First-principles data

With r²SCAN+rVV10 with HSE06 band edges, we obtain for the I-42m Cu2CdSiTe4 (110)/P-3m1 Hf2N2S (01-11) heterointerface a valence band lineup (Cu2CdSiTe4 measured from Hf2N2S) of 0.330 eV and a conduction band lineup (Cu2CdSiTe4 measured from Hf2N2S) of -0.280 eV.
With r²SCAN+rVV10 with HSE06 band edges, we obtain for the Pa-3 MgTe2 (100)/F-43m GaN (100) heterointerface a valence band lineup (MgTe2 measured from GaN) of 1.93 eV and a conduction band lineup (MgTe2 measured from GaN) of 0.669 eV.
Calculations on Fd-3m MgAl2O4(100) on I-4 Cu2ZnSnSe4(100) with r²SCAN+rVV10 with HSE06 band edges yield a valence band lineup (MgAl2O4 measured from Cu2ZnSnSe4) of -3.70 eV and a conduction band lineup (MgAl2O4 measured from Cu2ZnSnSe4) of 2.80 eV.
With r²SCAN+rVV10 with HSE06 band edges, we obtain for the P6_3/mmc InGaO3 (10-10)/Pbam Pb3O4 (110) heterointerface a valence band lineup (InGaO3 measured from Pb3O4) of -0.716 eV and a conduction band lineup (InGaO3 measured from Pb3O4) of 0.839 eV.
With r²SCAN+rVV10 with HSE06 band edges, we obtain for the R3m InSe (0001)/Cmme Pb2OClF (001) heterointerface a valence band lineup (InSe measured from Pb2OClF) of 1.37 eV and a conduction band lineup (InSe measured from Pb2OClF) of -0.847 eV.
With r²SCAN+rVV10 with HSE06 band edges, we obtain for the F-43m GaP (110)/P-3m1 Ge2Sb2Te5 (0001) heterointerface a valence band lineup (GaP measured from Ge2Sb2Te5) of -0.700 eV and a conduction band lineup (GaP measured from Ge2Sb2Te5) of 1.18 eV.
With r²SCAN+rVV10 with HSE06 band edges, we obtain for the Pmn2_1 Cu2CdSiS4 (010)/Fm-3m NaI (110) heterointerface, coincidence cell 3 a valence band lineup (Cu2CdSiS4 measured from NaI) of 0.819 eV and a conduction band lineup (Cu2CdSiS4 measured from NaI) of -1.29 eV.
With r²SCAN+rVV10 with HSE06 band edges, we obtain for the F-43m AlP (110)/Cmc2_1 ZrGeTe4 (010) heterointerface, coincidence cell 2 a valence band lineup (AlP measured from ZrGeTe4) of -1.52 eV and a conduction band lineup (AlP measured from ZrGeTe4) of 0.111 eV.
With r²SCAN+rVV10 with HSE06 band edges, we obtain for the P4/nmm ThOS (001)/I4/mmm Ba2SnO4 (001) heterointerface a valence band lineup (ThOS measured from Ba2SnO4) of -0.633 eV and a conduction band lineup (ThOS measured from Ba2SnO4) of -3.21 eV.
With r²SCAN+rVV10 with HSE06 band edges, we obtain for the P3_121 GaAsO4 (01-12)/Pca2_1 ZrO2 (110) heterointerface a valence band lineup (GaAsO4 measured from ZrO2) of -1.25 eV and a conduction band lineup (GaAsO4 measured from ZrO2) of -1.44 eV.
With r²SCAN+rVV10 with HSE06 band edges, we obtain for the I-42d CuAlS2 (101)/P6_3mc AlN (10-10) heterointerface a valence band lineup (CuAlS2 measured from AlN) of 1.23 eV and a conduction band lineup (CuAlS2 measured from AlN) of -1.28 eV.
With r²SCAN+rVV10 with HSE06 band edges, we obtain for Fm-3m PbTe(100) on R-3m NaRhO2(10-14) a valence band lineup (PbTe measured from NaRhO2) of 0.449 eV and a conduction band lineup (PbTe measured from NaRhO2) of -2.41 eV.
With r²SCAN+rVV10 with HSE06 band edges, we obtain for the P-3m1 MgI2 (0001)/F-43m InP (111)B heterointerface a valence band lineup (MgI2 measured from InP) of -2.13 eV and a conduction band lineup (MgI2 measured from InP) of 0.629 eV.
Calculations on the Ibam SiSe2 (110)/F-43m AlP (110) heterointerface with r²SCAN+rVV10 with HSE06 band edges yield a valence band lineup (SiSe2 measured from AlP) of -0.892 eV and a conduction band lineup (SiSe2 measured from AlP) of -0.501 eV.
With r²SCAN+rVV10 with HSE06 band edges, we obtain for the Fm-3m LuN (100)/P4_2/mnm MgSb2O6 (001) heterointerface, coincidence cell 2 a valence band lineup (LuN measured from MgSb2O6) of 1.94 eV and a conduction band lineup (LuN measured from MgSb2O6) of -0.270 eV.
With r²SCAN+rVV10 with HSE06 band edges, we obtain for the Fm-3m BaF2 (111)/P6_3/mmc MoSe2 (0001) heterointerface a valence band lineup (BaF2 measured from MoSe2) of -3.57 eV and a conduction band lineup (BaF2 measured from MoSe2) of 3.86 eV.
With r²SCAN+rVV10 with HSE06 band edges, we obtain for the P-4m2 AlInP2 (112) [zincblende (110)]/Pnma SrTa2O6 (100) heterointerface a valence band lineup (AlInP2 measured from SrTa2O6) of 4.12 eV and a conduction band lineup (AlInP2 measured from SrTa2O6) of 1.51 eV.
With r²SCAN+rVV10 with HSE06 band edges, we obtain for the F-43m BAs (111)B/Fm-3m HgF2 (111) heterointerface a valence band lineup (BAs measured from HgF2) of 2.06 eV and a conduction band lineup (BAs measured from HgF2) of 1.33 eV.
Calculations on the R-3m CuCrO2 (1-102)/Pm-3m SrZrO3 (100) heterointerface with r²SCAN+rVV10 with HSE06 band edges yield a valence band lineup (CuCrO2 measured from SrZrO3) of 1.76 eV and a conduction band lineup (CuCrO2 measured from SrZrO3) of 0.169 eV.
With r²SCAN+rVV10 with HSE06 band edges, we obtain for the F-43m GaSb (110)/Pn-3m Cu2O (110) heterointerface, coincidence cell 2 a valence band lineup (GaSb measured from Cu2O) of 0.855 eV and a conduction band lineup (GaSb measured from Cu2O) of -0.483 eV.
With r²SCAN+rVV10 with HSE06 band edges, we obtain for the Immm CsO (011)/Fm-3m LiCl (100) heterointerface a valence band lineup (CsO measured from LiCl) of 5.54 eV and a conduction band lineup (CsO measured from LiCl) of 0.874 eV.
Calculations on the I-42m Ag2ZnSnS4 (001)/Fm-3m ThO2 (110) heterointerface with r²SCAN+rVV10 with HSE06 band edges yield a valence band lineup (Ag2ZnSnS4 measured from ThO2) of 1.68 eV and a conduction band lineup (Ag2ZnSnS4 measured from ThO2) of -3.03 eV.
Calculations on the P2_1/m ZrS3 (001)/I-42d CuAlS2 (110) heterointerface, coincidence cell 2 with r²SCAN+rVV10 with HSE06 band edges yield a valence band lineup (ZrS3 measured from CuAlS2) of -0.908 eV and a conduction band lineup (ZrS3 measured from CuAlS2) of -2.08 eV.
Calculations on the R-3m Sr2NBr (10-11)/Cc Cu2SiS3 (010) heterointerface with r²SCAN+rVV10 with HSE06 band edges yield a valence band lineup (Sr2NBr measured from Cu2SiS3) of 0.754 eV and a conduction band lineup (Sr2NBr measured from Cu2SiS3) of 1.13 eV.